Simulation summary

## monoclinic Ba2Cu2HfS5 (C2/m, no. 12), (010) surface plane, 7.8 Å thick film
HSE06 hybrid DFT results
ionization potential: 4.80 eV

## C15 TiCo2, Rh substituting for Ti (Rh_Ti), substitution level 1/8
HSEsol results
remark: doubtful: the average over energy may be far from the value at the Fermi level itself, and can even change the other way
mean density of states in a window of roughly ±0.4 eV centred on EF: 0.755 states/eV per atom

## Sc4InSnC2 (P-6m2), Nb substituting for Sc (site 1 of 2), 1 in 16
GGA-PBEsol results
substitution energy E_sub: -0.04 eV

## rhombohedral Ba2Pd6AlSb (R-3m, no. 166), (11-20) surface plane, 10.3 Å thick film
r2SCAN meta-GGA results
remark: doubtful: the cell's symmetry or starting geometry may have kept it from a lower structure
work function: 3.95 eV

## trigonal Ge2Bi2Se5 (P-3m1, no. 164), 2D form, number of layers: 2
HSE06 hybrid DFT results
CBM depth below vacuum: 4.77 eV

## triclinic Ba8ZnGa2 (P-1, no. 2), neutral Ga interstitial (Ga_i), relative to the pure elements, supercell of 33 atoms
r2SCAN meta-GGA results
E_f: -0.57 eV

## La3ZnIn2 (P-3m1)
r2SCAN+SOC results
mean density of states in a window of roughly ±0.4 eV centred on EF: 0.797 states/eV per atom

## CdI2-type nickel(IV) oxide
evGW0@r2SCAN results
theoretical largest Eg near the Fermi energy: 2.416 eV
theoretical HOMO-LUMO energy gap ΔEHL: 2.416 eV

## monoclinic Hf4Zr3N7 (C2/m, no. 12), neutral interstitial O (O_i), supercell of 42 atoms
r2SCAN meta-GGA results
max. displacement of host atoms: 0.299 angstrom

## orthorhombic Mg2YAg (Cmcm, no. 63), neutral Y on the Mg site (Y_Mg), relative to the pure elements, supercell of 32 atoms
DFT-LDA results
remark: doubtful: it includes the strain energy of another functional's geometry
E_f: 0.33 eV

## tetragonal Ti2WRh (P4/mmm, no. 123)
GGA-PBEsol results
second-order elastic constant C13: 145.2 GPa
second-order elastic constant C33: 328.5 GPa
second-order elastic constant C44: 88.63 GPa
polycrystalline Poisson's ratio ν (Hill average): 0.334
longitudinal wave speed cL in a polycrystal: 5.438 km s⁻¹
speed of sound (shear waves, polycrystal): 2.713 km s⁻¹

## triclinic distrontium divanadate (Sr2V2O7) (P-1, no. 2), neutral O monovacancy (v_O) (site 1 of 7), supercell of 44 atoms
PBEsol+DMFT results
maximum dynamically screened moment of a d shell in the paramagnetic state: 0.941 Bohr magnetons
maximum instantaneous local moment of a d shell: 1.608 Bohr magnetons

## La3InO3 (C2/m), neutral C interstitial, 28-atom cell, from the pure elements
SevenNet-0 (machine-learned potential) results
E_f: 1.44 eV

## hexagonal trivanadium tetrasulfide (V3S4) (P6_3/m, no. 176), Ti substituting for vanadium (Ti_V), substitution level 1/12
HSE06 hybrid DFT results
mean density of states in a window of roughly ±0.4 eV centred on EF: 0.212 states/eV per atom

## B2 ScPt (Pm-3m, no. 221), (110) surface plane, 6.9 Å thick film
HSE06 hybrid DFT results
work function: 3.74 eV

## tetragonal Mg4LaGa3 (P4/mmm, no. 123)
r2SCAN+rVV10 results
mean density of states in a window of roughly ±0.4 eV centred on EF: 0.320 states/eV per atom